Calculations on KBiO2 (space group C2/c) with r²SCAN, of the electrons alone, at long wavelengths yield a refractive index of 1.990 and a birefringence of 0.311. With DFT-r2SCAN, we obtain for the platinum vanadium sulfide Pt₃V₂S₈ (space group Pbam) a volume of 19 Å³/atom. With r²SCAN, of the electrons alone, at long wavelengths, we obtain for m-LaNbO₄ a refractive index of 2.101 and a birefringence of 0.092. Experimentally, it has a refractive index of 2.087 (at 589 nm, least principal value). With DFT-r2SCAN, we obtain for the rubidium strontium tantalum oxide Rb₂SrTa₂O₇ (space group I4/mmm) a static dielectric constant of 51.